| compound | space group | case | functional | isotropic surface stress f (tensile positive) [N/m] |
|---|---|---|---|---|
| ScTi4N5 | Immm | (001) surface, ending in half a plane of ScN over TiN | DFT-r2SCAN | 2.4 |
| orthorhombic PtAgAsS2 | Cmc2_1 | (010) facet, Ag-terminated, with S beneath | DFT-r2SCAN | -0.7 |
| monoclinic Os3Eu2B5 | C2 | (20-1) facet, terminated by half a plane of B, with Eu beneath | DFT-r2SCAN | 1.2 |
| monoclinic BaTeO4 (barium tellurate) | P2_1/c | (10-2) facet, BaO-terminated, with O beneath | DFT-r2SCAN | 0.5 |